Crystal & Symmetry & Case & Theory & E_f [eV/atom] & measured \\
\hline
Ti2NiPd & Pmm2 & - & r²SCAN & -0.4 & - \\
Cr2IrSe5 & C2/c & - & r2SCAN+rVV10 & -0.6 & - \\
GeV2S7 & P1 & - & r2SCAN+rVV10 & -0.7 & - \\
B2 AuZn & Pm-3m & - & r²SCAN & -0.2 & formation enthalpy = -46.1 kJ/mol (298 K) \\
Ba3Cr2MnRu3H18 & Cc & - & r²SCAN & -0.3 & - \\
FeAlCr2O6 & R3 & - & r2SCAN+U & -2.4 & - \\
SrMgFe2 & I4/mmm & - & r²SCAN & 0.1 & - \\
RhHfO2(BO3) & Cc & - & r²SCAN & -2.5 & - \\
PtMoO5 & P21/c & - & r²SCAN & -1.4 & - \\
Be3In2O4 & P42/nnm & - & r²SCAN & -2.0 & - \\
V3PdSb4 & Cmcm & - & r²SCAN & -0.3 & - \\
Ga4Ge3 & C2/m & - & r²SCAN & 0.1 & - \\
Ni3In2Bi5 & P2/m & - & r2SCAN+rVV10 & -0.1 & - \\
AgFeO(SeO3) & P2_1/c & - & r2SCAN+U+rVV10 & -1.0 & - \\
FeAuSi2 & P4/mmm & - & r²SCAN & 0.2 & - \\
ZnHfN & P4/nmm & - & r²SCAN & -1.0 & - \\
TaMoMn2 & Fm-3m & - & r²SCAN & 0.1 & - \\
RaRhCuH6 & Pmmn & - & r²SCAN & -0.3 & - \\
Ga5Ge2Bi & R-3m & - & r²SCAN & 0.2 & - \\
NaRh2NbO6 & R-3 & - & r²SCAN & -1.7 & - \\
Ge2IrO6 & Pbcn & - & r²SCAN & -1.4 & - \\
Ta11Au2C9 & R3m & - & r²SCAN & -0.6 & - \\
VMnIn2 & P4/mbm & - & r²SCAN & 0.0 & - \\
TiTa3C & Pm & - & GGA-PBEsol & -0.4 & - \\
BaAg2Se2 & I4_1/amd & - & r²SCAN & -1.0 & - \\
Zn3Be2O5 & Pna2_1 & - & r2SCAN+rVV10 & -2.2 & - \\
W3RhP2 & I-4m2 & ISPIN = 1 & r2SCAN+rVV10 & -0.4 & - \\
Cu7Ga4Sb8 & P3 & ISPIN = 1 & r2SCAN+rVV10 & 0.0 & - \\
cristobalite-type BPO4 & - & - & r2SCAN+rVV10 & -2.5 & - \\
Ga2Te3 & Cc & - & r2SCAN+rVV10 & -0.4 & Ga2Te3 (F-43m): formation enthalpy = -199 kJ/mol (298 K, calorimetry) \\
Fe3(PO4)(OH)6·3H2O & R3m & - & HSE06+D3 & -1.4 & - \\
Sr4TaP & P-3m1 & - & r²SCAN & -0.5 & - \\